With r²SCAN, we obtain for a single additional In atom in CoSi₂ (Fm-3m) (having replaced one Si by kick-out, that Si pushed off its site) (remark: not checked against measurements; a lower pair with a displaced host atom isn't counted) a defect formation energy relative to the lowest-energy In site at the Co-rich limit where a native defect becomes spontaneous of 1.54 eV, a defect formation energy relative to the lowest-energy In site at the Si-rich limit where a native defect becomes spontaneous of 1.07 eV and a defect formation energy relative to the lowest-energy In site, with chemical potentials halfway between their extremes of 1.30 eV.